Calculated properties

Within GGA-PBEsol, YSi$_2$TaO$_8$ in #119 is found to have a lowest zone-centre optic mode frequency (negative when imaginary) of 114.9 1/cm, an average electronic part of the relative permittivity of 4.181, a directionally averaged lattice thermal conductivity κ$_L$ at 300 K of 13.33 W m-1 K-1, a κ$_L$ (⊥ c, 300 K) of 12.56 W m-1 K-1, a phonon thermal conductivity along the c-axis at 300 K of 14.88 W m-1 K-1 and an average lattice thermal conductivity of the isotopically pure crystal at 300 K of 13.35 W m-1 K-1.